First-principles data

Crystal	Theory	Reaction barrier measured from the adsorbed reactant [eV]
cyclo[CH(O)CHCHCHCH]_ad → CHCHCHCHCHO_ad on the (111) surface of Rh	RPBE//rev-vdW-DF2	0.68